Calculated properties

## orthorhombic Hf<sub>0.5</sub>Zr<sub>0.5</sub>O<sub>2</sub>(100) film on an amorphous SiO<sub>2</sub> substrate, Zr atom (bonded to 7 O at 2.05 to 2.45 Å; 2.4 Å from the defect's centre; 4.2 Å into the orthorhombic Hf0.5Zr0.5O2 from the interface) at an O vacancy (charge +2; 3.0 Å into the orthorhombic Hf0.5Zr0.5O2 from the interface) in a stack
r²SCAN ΔSCF on HSE06 geometries results
remark: atoms' shifts narrowly missed their lab check; one small model of the interface; the alloy is an ordered stand-in
ΔBE (Zr 3d, same atom, with defect minus without): 0.36 eV